Calculated properties

formula	system	method	remark	result
initially clean Al(111) surface with Cl at a coverage of 7.3 × 10¹⁴ cm⁻²	recoil ejection of AlCl from the surface, kick along the outward normal to the group fragment of 1 Al and 1 Cl as a whole with ligands that it shared with its neighbours, which has 8 Al-Al and 1 Cl-Al bonds to the surface and whose Al lies 5.72 Å below the highest atom, 0.83 nm² cell at 0 K	r2SCAN+rVV10 on r2SCAN geometries	the same calculation in r2SCAN missed its lab check on differences between elements' cohesive energies	frozen-atom removal energy (to take neutral fragment of 1 Al and 1 Cl far away with every atom frozen) 2.95 eV
surface obtained by adding 0.8 HBr units per nm² to clean Si(100) with p(2×2) dimer buckling	recoil ejection of SiH from the surface, outward momentum normal to the surface imparted to the entire SiH moiety, attached via 3 Si–Si bonds with its Si lying 2.02 Å beneath the topmost atom, 1.18 nm² simulation cell, 0 K	r2SCAN+rVV10 on r2SCAN geometries	the same calculation in r2SCAN missed its lab check on differences between elements' cohesive energies	unrelaxed removal energy of neutral SiH (all atoms fixed) 6.88 eV
rearranged amorphous HfO2 with F	recoil ejection of F from the surface, F bonded to 2 Hf atoms of the slab and 1.66 Å lower than the highest atom, initial velocity along the outward normal, 1.19 nm² supercell, T = 0 K	RPBE on r2SCAN geometries	not checked against measurements; a learned potential made the glass	energy to remove a neutral F atom to infinity without relaxation 7.03 eV
initially clean W(110) surface with H at a coverage of 21.2 × 10¹⁴ cm⁻²	recoil ejection of H from the surface, outermost surface H, 2-fold coordinated to W, kicked straight out along the normal, lateral cell area 0.85 nm², 0 K	RPBE on r2SCAN geometries	the same calculation in r2SCAN missed its lab check on differences between elements' cohesive energies	energy to remove a neutral H atom to infinity without relaxation 2.64 eV
rearranged amorphous Al2O3 with F	recoil ejection of AlF from the surface, recoil group: whole AlF, direction: outward normal, Al-O bonds to surface: 3, depth of group's Al below highest atom: 1.40 Å, cell: 1.11 nm², temperature: 0 K	RPBE on r2SCAN geometries	not checked against measurements; a learned potential made the glass	unrelaxed removal energy of neutral AlF (all atoms fixed) 9.38 eV
(100)-oriented Ge slab with a 2×1 reconstruction and every dimer atom singly terminated by H	recoil ejection of H from the surface, PKA: outermost H, H-Ge bonds to the surface: 1, polar angle 25° from the outward normal, random unblocked azimuth, 1.28 nm² cell, 0 K	RPBE on r2SCAN geometries	the same calculation in r2SCAN missed its lab check on differences between elements' cohesive energies	energy to remove a neutral H atom to infinity without relaxation 2.95 eV